DFT results

Formula; Space group; System; Method; Remark; Result
Ba2ZnBi2; Ibam; interstitial Ba; r2SCAN+rVV10 with HSE06 band edges; -; "transition level above valence band (+2/+1) 0.47 eV; transition level below conduction band (+2/+1) 0.08 eV; transition level above valence band (+1/0) 0.53 eV; transition level below conduction band (+1/0) 0.02 eV"
CaNi2As2(101) surface; I4/mmm, no. 139; outermost layer As, subsurface Ni; r2SCAN; -; surface energy 1.0 J/m2
AsP; C2/m; -; r2SCAN+rVV10; -; volume 19 Å³/atom
Ti5Ga3; P63/mcm; (0001) surface, ending in half a plane of Ti over Ti3Ga3; r2SCAN; -; tensile surface stress averaged over directions 0.8 N/m
BaYAgO3(10-1) surface; P2_1/m, no. 11; outermost layer O, subsurface YO; r2SCAN; -; outer atoms move out from slab middle (O) -0.08 Å
Bi6O8S; R-3, no. 148; neutral vacancy on the O sublattice, Wyckoff site 18f, x = 0.05, y = 0.64, z = 0.8, O-rich chemical potential; r2SCAN; -; "unrelaxed formation energy 3.62 eV; change of net moment 0.0 μB"
orthorhombic As2O5; -; F incorporated on the O sublattice, 4a site (0.1, 0.32, 0.54), in equilibrium with the host's decomposition products; r2SCAN with HSE06 band edges; further charges may be stable; "formation energy with Fermi level at valence band top (charge +1) -2.06 eV; formation energy with Fermi level at valence band top (charge -1) 4.97 eV"
Co-åkermanite (Ca2CoSi2O7); -; (110) surface, outermost layer SiO, subsurface 2 O, from the bulk band edges; HSE06; -; electron affinity 1.3 eV
PbO; Pnma, no. 62; -; r2SCAN+rVV10; -; "layer electron affinity 2.20 eV; layer thickness between outermost nuclei 2.77 Å; layer spacing in the crystal 6.03 Å; shortest contact between layers 3.85 Å"
Ag2MgInF7 weberite; -; neutral vacancy on the Mg sublattice, magnesium-rich environment; r2SCAN; -; unrelaxed formation energy 12.54 eV
gamma′-Ni3Al(100) surface; Pm-3m, no. 221; outermost layer 2 Ni, subsurface NiAl; r2SCAN; -; work function 4.7 eV
CoRhAs(001) surface; Pnma, no. 62; outermost layer Rh, subsurface As; r2SCAN; -; outer atoms move out from slab middle (Rh) -0.25 Å
CaIn2P2; P63/mmc; C on P's site, in the growth that favours it most; r2SCAN with HSE06 band edges; -; "formation energy with Fermi level at valence band top (charge 0) 2.14 eV; formation energy with Fermi level at valence band top (charge -1) 2.15 eV"
InGaZnO4; P2/m, no. 10; Mg incorporated on the Zn sublattice paired with a vacancy on the Ga sublattice, ordered alloy; PBE0; -; metastable transition level above valence band (-2/-3) 2.03 eV
Ba(BF4)2(100) surface; C2/m, no. 12; outermost layer F, subsurface B, from the bulk band edges; r2SCAN; -; electron affinity 2.1 eV
Mg3TeO6; R3, no. 146; Li incorporated on the Mg sublattice, site at 0 0 0.49, multiplicity 3, Wyckoff letter a; r2SCAN with HSE06 band edges; further charges may be stable; emission width at 300 K (electron capture at charge 0) 0.73 eV
Ca(OH)2; P-3m1; -; r2SCAN+rVV10; -; "exfoliation energy 29.3 meV/Å²; exfoliation energy 65 meV/atom; layer ionisation energy 5.23 eV; layer electron affinity 0.78 eV; layer thickness between outermost nuclei 4.18 Å"
Pt2Si; I4/mmm; dilute Ge solute; r2SCAN; it replaces Si; "heat of solution at saturation 0.05 eV; change of volume 3.4 Å³ per solute atom"
SrRh2O6(10-11) surface; P-31m, no. 162; outermost layer 2 O, subsurface Rh; r2SCAN; -; surface energy 0.8 J/m2
wurtz-stannite Cu2ZnSiS4; -; vacancy-mediated Cu self-diffusion, ion charge: 1, path: the easiest that leads in all three directions; r2SCAN on a learned potential's paths; -; migration barrier in all three directions 1.33 eV
half-Heusler MgCuSb(110) surface; -; outermost layer MgCuSb, subsurface MgCuSb; r2SCAN; -; "outer atoms move out from slab middle (Mg) -0.06 Å; outer atoms move out from slab middle (Cu) -0.13 Å; outer atoms move out from slab middle (Sb) 0.11 Å"
AgHg2AlS4; I-42m, no. 121; neutral vacancy on the S sublattice, sulfur-rich environment; r2SCAN; -; "unrelaxed formation energy 3.47 eV; change of net moment 0.0 μB"
CdZn7Se8; F-43m; interstitial Zn; HSE06; further charges may be stable; "transition level above valence band (+2/+1) 2.13 eV; transition level below conduction band (+2/+1) 0.08 eV; transition level above valence band (+1/0) 2.19 eV; transition level below conduction band (+1/0) 0.02 eV"
YOF(201) surface; Pnma, no. 62; outermost layer OF, subsurface O, from the bulk band edges; r2SCAN; -; electron affinity 0.9 eV